First-principles data

ZrO$_{2}$:Ce (Pca2₁, Ce on 6.25% of cation sites), (001) film with ε$_{xx}$ = ε$_{yy}$ = -3% in the film plane, one Zr$_{30}$Ce$_{2}$O$_{64}$ SQS supercell, all polar units switched together via the tetragonal phase by r²SCAN+rVV10 (remark: not checked against measurements) → ferroelectric switching energy barrier 36.5 meV per formula unit, energy of the polarization-reversed state with respect to the starting state, for a fixed dopant arrangement 3.0 meV per formula unit, ferroelectric polarization P$_{s}$ along c, half of the total reversal 2P_s 60.6 μC/cm2
gaseous ZrCl3(NMe2)⁻, doublet, anion of: trichloro(dimethylamido)zirconium by ωB97X-D3(BJ) → ZPE correction 2.291 eV
intermetallic RuAl [#221], Ni dissolved, rich limits from the elemental reference phases or the onset of spontaneous vacancy formation, neglecting secondary compound phases by optB86b-vdW on r²SCAN geometries (remark: the same calculation in r2SCAN missed its lab check) → Q (V_Ru mechanism, equilibrium, Ru-rich, from the most stable site) 3.86 eV, activation energy for Ru-vacancy-mediated diffusion at equilibrium under Al-rich conditions, referenced to the most stable site 2.61 eV
anatase TiO$_{2}$:Zr (1 Zr_Ti per 16 f.u.), vanishing stress tensor by HSE06 on r²SCAN+rVV10 geometries (remark: the same calculation in r2SCAN+rVV10 missed its lab check; these methods wrongly put other TiO2 phases below rutile) → energy relative to rutile -95.0 meV per formula unit
AlMe2Cl adsorbed on GaN(0001), with H on three in four of the top Ga atoms, coverage 0.95 per nm², intact by rev-vdW-DF2//r²SCAN+rVV10 (remark: not checked against measurements; the slab has an unscreened polarization field; counts from the monomer, though the vapour can be largely dimers; a bond of the surface opens) → adsorbate binding energy E$_{b}$ (more negative = stronger binding) -1.55 eV
Si-N bond scission by aqueous H$_{2}$SO$_{4}$ in SiF$_{3}$-NHSiH$_{3}$ (a model cluster for Si3N4), 3 additional explicit water molecules, 1 M preassociated etchant, associative pathway by LC-ωPBE-D3(BJ)/SMD//B3LYP-D4 (remark: this method missed its lab check; no saddle was found, so a constrained structure stands in for it) → ΔG(separated reactants → Si-N cleavage TS3) at 25 °C 31.1 kJ mol⁻¹
AbC/AcB structure of antiparallel (AP) bilayer PtS$_{2}$, ε$_{xx}$ = ε$_{yy}$ = +2%, atomic planes listed from the bottom, A/B/C for anions and a/b/c for cations by optB86b-vdW (remark: not checked against measurements) → electrostatic potential difference (vacuum above minus vacuum below) 102.9 mV, rigid-layer shear mode frequency 20.5 cm^-1, interlayer breathing frequency ω$_{LB}$ in the rigid-layer model 31.6 cm^-1, mean on-site electrostatic potential of the top layer with respect to that of the bottom layer 95.2 mV
reduced-density amorphous InGaZnO$_{4}$ (ρ = 5.53 g cm⁻³), Zn atom (bonded to 4 O and 1 H; to 5 O without the defect; 1.70 Å from the defect) at interstitial H (charge -1; as H on metal; nearest metals Zn at 1.6 Å, Zn at 1.7 Å, In at 3.2 Å, In at 3.4 Å and Zn at 3.4 Å) by r2SCAN (remark: not checked against measurements; a learned potential made the glass; usually not the lowest form at this charge; without the cell's charged background, about 0.2 eV higher per unit of positive charge; with the core hole its sign may differ) → Zn 1s binding energy shift in the initial-state approximation, relative to the Zn mean in the pristine film 0.26 eV, ΔE$_{B}$(Zn 1s, initial state) with respect to the same site in the defect-free cell 0.49 eV